Calculations on Al2GaN2P [Cm, no. 8] with r2SCAN yield a heat of formation of -0.90 eV per atom.
With PBEsol, we obtain for As2MnRhSr [F222, no. 22] a heat of formation of -0.69 eV per atom.
With HSE06, we obtain for sodium hydrogen selenate [I-4, no. 82] a heat of formation of -0.73 eV per atom. In the lab, NaHSeO4 (phase not stated) shows a formation enthalpy of -821.4 kJ/mol, or -1.2162 eV/atom (298 K).
Calculations on Ge2Ni2Sc [I4/mmm, no. 139] with AM05 yield a heat of formation of -0.64 eV per atom.
With BEEF-vdW, we obtain for AgAu2Zn [C2/m, no. 12] a heat of formation of -0.10 eV per atom.
With SevenNet-l3i5 (machine-learned potential), we obtain for NiRhRu2 [P2/m, no. 10] a heat of formation of 0.13 eV per atom.
Calculations on LuTi2Al3Ga [Fmm2] with r2SCAN yield a heat of formation of -0.50 eV per atom.
Calculations on Cs2P2Sn [Ibam, no. 72] with MS-PBEl yield a heat of formation of -0.42 eV per atom.
With AM05, we obtain for As2GaIn2P [Cm, no. 8] (remark: doubtful: it includes the strain energy of another functional's geometry) a heat of formation of -0.25 eV per atom.
With r2SCAN, we obtain for C6Nb5Ta [P-6, no. 174] a heat of formation of -0.21 eV per atom.
Calculations on AgIn2LiSe4 [I-4, no. 82] with AM05 yield a heat of formation of -0.62 eV per atom.
Calculations on ordered Sn0.2Ge0.4Si0.4 [R3m, no. 160] with HSE06 yield a heat of formation of 0.10 eV per atom.
With BLYP+D3(BJ)+SOC, we obtain for AsN6Sb [R3, no. 146] a heat of formation of 1.16 eV per atom.
Calculations on ordered Hf0.5Ti0.5B2 [P6/mmm, no. 191] with revTPSS yield a heat of formation of -1.12 eV per atom.
With WC, we obtain for BaSnSSe [Pmm2] a heat of formation of -1.38 eV per atom.
With TPSS, we obtain for V2NbMoSi4 [Pmm2] a heat of formation of -0.33 eV per atom.